{"formula": "ordered WS1.5Se0.5", "case": "sheet, biaxially strained in plane by +1%", "xc": "Stillinger-Weber (force field)", "elastic strain energy [meV/atom]": 2.761, "mean normal membrane stress (tension positive) [N/m]": 1.481}
{"formula": "orthorhombic MgZn2O3", "sg": "Imm2, no. 44", "case": "shear strain of +3.6% between the [001] and [100] directions", "xc": "rigid-ion Morse (force field)", "elastic strain energy [meV/atom]": 3.090, "tangential stress [GPa]": 2.334}
{"formula": "trigonal ordered HfS0.5Se1.5", "sg": "P3m1, no. 156", "case": "(0001)-plane biaxial strain: -1%", "xc": "PBE+D3(BJ)", "elastic strain energy [meV/atom]": 2.340, "direction-averaged in-plane stress σ_ip (positive for tension) [GPa]": -1.554}
{"formula": "cubic IrIn6Si2O8", "sg": "Fm-3m, no. 225", "case": "(001) in-plane biaxial strain of -3.6%, no out-of-plane cell relaxation", "xc": "SevenNet-0 (machine-learned potential)", "elastic strain energy [meV/atom]": 24.33, "direction-averaged in-plane stress σ_ip (positive for tension) [GPa]": -7.486}
{"formula": "tetragonal GaN5O14", "sg": "I-4, no. 82", "case": "(001)-plane biaxial strain: +4.5%", "xc": "rev-vdW-DF2", "elastic strain energy [meV/atom]": 2.375, "direction-averaged in-plane stress σ_ip (positive for tension) [GPa]": 0.980}
{"formula": "InGaSeTe", "sg": "Ima2", "case": "+0.75% biaxial strain in the (001) plane", "xc": "r2SCAN meta-GGA", "elastic strain energy [meV/atom]": 0.491, "direction-averaged in-plane stress σ_ip (positive for tension) [GPa]": 0.410}
{"formula": "rhombohedral CdMnO2", "sg": "R-3m, no. 166", "case": "(0001)-plane biaxial strain: +0.75%", "xc": "MACE-MPA-0 (machine-learned potential)", "remark": "not the ground state", "elastic strain energy [meV/atom]": 1.152, "direction-averaged in-plane stress σ_ip (positive for tension) [GPa]": 1.917}
{"formula": "InGaO3", "sg": "R32", "case": "-0.5% biaxial strain in the (0001) plane", "xc": "DFT (PBEsol)", "elastic strain energy [meV/atom]": 0.740, "direction-averaged in-plane stress σ_ip (positive for tension) [GPa]": -1.904}
{"formula": "monoclinic Na2CdSnSe4", "sg": "C2/m, no. 12", "case": "(010)-plane biaxial strain: -1.5%", "xc": "PET-OMAD-S (machine-learned potential)", "elastic strain energy [meV/atom]": 2.523, "direction-averaged in-plane stress σ_ip (positive for tension) [GPa]": -1.143}
{"formula": "rhombohedral ordered Mg0.2Zn0.8O", "sg": "R3m, no. 160", "case": "(0001)-plane biaxial strain: +0.5%", "xc": "rigid-ion Morse (force field)", "elastic strain energy [meV/atom]": 0.454, "direction-averaged in-plane stress σ_ip (positive for tension) [GPa]": 1.225}
{"formula": "tetragonal Pb4SeSTe2", "sg": "P4/mmm, no. 123", "case": "shear strain of +4.5% between the [001] and [110] directions", "xc": "r2SCAN meta-GGA", "elastic strain energy [meV/atom]": 3.372, "tangential stress [GPa]": 0.756}
{"formula": "HfZrO4", "sg": "Pmmn", "case": "+0.5% uniaxial strain along [100]", "xc": "DFT-LDA", "elastic strain energy [meV/atom]": 0.187, "longitudinal stress in uniaxial tension (+) or compression (−) [GPa]": 1.307}
{"formula": "orthorhombic ordered Hf0.5Ti0.5Si2", "sg": "Amm2, no. 38", "case": "(010) in-plane biaxial strain of -3.6%, no out-of-plane cell relaxation", "xc": "MACE-MPA-0 (machine-learned potential)", "elastic strain energy [meV/atom]": 49.12, "direction-averaged in-plane stress σ_ip (positive for tension) [GPa]": -15.29}
{"formula": "orthorhombic Ba3ZrTi2O9", "sg": "Pmm2, no. 25", "case": "(001)-plane biaxial strain: +1.2%", "xc": "DFT (PBE)", "elastic strain energy [meV/atom]": 3.298, "direction-averaged in-plane stress σ_ip (positive for tension) [GPa]": 3.312}
{"formula": "Ga2AlP3", "sg": "Cc", "case": "+0.75% uniaxial strain along [001]", "xc": "SevenNet-0 (machine-learned potential)", "elastic strain energy [meV/atom]": 0.303, "longitudinal stress in uniaxial tension (+) or compression (−) [GPa]": 0.621}
{"formula": "α-Si3N4", "case": "(0001)-plane biaxial strain: -1%", "xc": "GFN1-xTB (tight binding)", "elastic strain energy [meV/atom]": 2.527, "direction-averaged in-plane stress σ_ip (positive for tension) [GPa]": -3.523}